{"formula": "GaF3(01-12) at its sixfold site", "case": "reaction Ga* + F* + Hacac(g) → Ga(acac)* + HF(g) at a top Ga atom (originally bonded to 6 F), 2.01 nm² cell", "xc": "RPBE//r2SCAN+rVV10", "remark": "not checked against measurements", "reaction energy for uptake of the ligand [eV]": -0.17}
{"formula": "elementary step C₂H₅* + * → CH₃CH* + H* on NbSi₂(10-12) with Si termination", "xc": "rev-vdW-DF2", "remark": "this method missed its lab check", "activation energy (E_a) relative to the adsorbed reactant state [eV]": 0.82}